crystal & theory & remark & result & experiment \\
\hline
MgIn on Ge(111) & r2SCAN with HSE06 band edges & this method failed its lab check & φBn 0.61 eV; φBp 0.04 eV & - \\
diamond(111) covered by Zr2Ag & r2SCAN with HSE06 band edges & this method failed its lab check & φBn 3.78 eV; φBp 1.52 eV & - \\
Sm on AlSb(001) & r2SCAN with HSE06 band edges & this method failed a lab check: a barrier's change between two contacts on one III–V crystal; this method failed a lab check: a barrier's change between two nitrides or other such compounds on Si or Ge; 4f levels left out & φBn 0.46 eV; φBp 1.11 eV & - \\
P4/mbm Nb3B2(100) on P21/c La2SiO5(010) & r2SCAN+rVV10 with HSE06 band edges & this method failed a lab check: a barrier's change between two metals on one substrate & φBn 1.73 eV; φBp 4.51 eV & - \\
Pm-3m TiIr3(110) on P-4m2 HgCdTe2(100) [zincblende (110)] & r2SCAN+rVV10 with HSE06 band edges & this method failed a lab check: a barrier's change between two metals on one substrate & φBn -0.31 eV; φBp 0.74 eV & - \\
CdTe(001) covered by LaS & r2SCAN with HSE06 band edges & this method failed its lab check & φBn 0.24 eV; φBp 1.00 eV & - \\
AlN(0001) covered by ScNi5 & r2SCAN with HSE06 band edges & this method failed its lab check & φBn 3.13 eV; φBp 2.48 eV & - \\
Si(111) covered by Sc3Si5, with segregated P & r2SCAN with HSE06 band edges & this method failed its lab check & φBn 0.22 eV; φBp 0.90 eV & - \\
Zr0.9Ga0.1O1.95/GaP heterojunction & r2SCAN with hybrid band edges & a learned potential made the glass; this method failed its lab check & electron injection barrier 0.969 eV; hole injection barrier 2.44 eV & - \\
GaAs(001) covered by AuZn & r2SCAN with HSE06 band edges & this method failed its lab check & φBn 1.00 eV; φBp 0.23 eV & AuZn on GaAs: Schottky barrier for holes = 0.4 eV (p-type, as-deposited contact, beta-AuZn phase) \\
InGaP2(001) covered by PtAl2 & r2SCAN with HSE06 band edges & this method failed its lab check & φBn 0.97 eV; φBp 0.76 eV & - \\
diamond(001) covered by V & r2SCAN with HSE06 band edges & this method failed its lab check & φBn 3.99 eV; φBp 1.31 eV & - \\